Crystal & Space group & Case & Theory & Remark & Result \\
\hline
Mo6 Pb1 Rh1 & Pm$\bar{3}$, #200 & - & r2SCAN & - & density ρ 11.35 g/cm^3; mean NN distance 2.556 angstrom; mean bond length at the Rh site for 12-fold coordination 2.814 angstrom; mean bond length at the Pb site for 12-fold coordination 2.843 angstrom \\
As3 Co6 Mg1 Sb1 & P$\bar{6}$m2, #187 & neutral Mg-on-Co antisite defect (Mg$_\text{Co}$) (4-fold site), 33-atom cell & r2SCAN & - & mean radial shift ⟨Δr⟩ of the defect's first neighbours (negative if inward) 0.180 angstrom; maximum change in position of a host atom 0.201 angstrom \\
Ti11PbAu4 & I41/amd & far pair & HSE12s & - & electronic density of states near the Fermi level (within about 0.4 eV) 0.694 states/eV per atom \\
MgZn2Se3 & I-4m2 & neutral Mg vacancy, 30-atom cell, from the pure elements & HSE06 & doubtful: it includes the strain energy of another functional's geometry & formation enthalpy 5.44 eV \\